Computed values

crystal & case & functional & remark & thermodynamic transition level ε(0/-1) relative to the valence band maximum of amorphous ZrO2 [eV] \\
\hline
interstitial-type O defect near the boundary of non-crystalline ZrO2 on non-crystalline Al2O3 & 2.7 Å into the amorphous Al2O3 from interface 1, bonded to 1 Al + 1 O at charge +2, bonded to 2 Al + 1 Zr at charge -2 & TASK & one site in one model; one charge is only metastable; not converged with the cell's size; its depth differs with its charge; the same calculation in HSE06 missed its lab check & -0.04 \\